Simulation summary

DFT (LDA) predicts that Fe9Co2Pd [P4/mmm] has a lowest zone-centre optic mode frequency (negative when imaginary) of 133.1 cm-1. WC gives the platinum silicide PtSi4 [Ccce, no. 68] a density of states N(E) averaged over approximately EF ± 0.2 eV of 0.113 states/eV per atom. DFT-r2SCAN predicts that the indium gallium aluminum phosphide InGa3Al3P7 [R3m, no. 160] has a polycrystalline transverse sound velocity of 3.802 km s⁻¹ and a θD from elastic constants of 454.7 K. r2SCAN+D3(BJ) predicts that WCl6 [P-31m] has a calculated band gap of 1.77 eV. r2SCAN+SOC gives the Nb-Pd-In-Ga compound Nb2Pd4InGa [Pmmm, no. 47] (remark: doubtful: it includes the strain energy of another functional's geometry) a formation enthalpy of -0.41 eV per atom. DFT-HSE06 predicts that Ti2Nb4Mo8AlAg [C2/m, no. 12] (+0.8% uniaxial strain along [100]) has a calculated band gap of 0.00 eV. DFT-HSE06 predicts that Zr3Si5C6Ge2 [P3m1, no. 156] has a calculated band gap of 0.00 eV. DFT-HSE06 predicts that NaLiRaSnSe4 [I-4, no. 82] (-1.6% biaxial strain in the (001) plane) has a calculated lowest direct bandgap of 3.032 eV, a median optical transition energy E_med of 6.490 eV, an energy difference ΔE with respect to the unstrained lattice of 3.007 meV atom⁻¹ and a mean in-plane stress (negative in compression) of -1.013 GPa.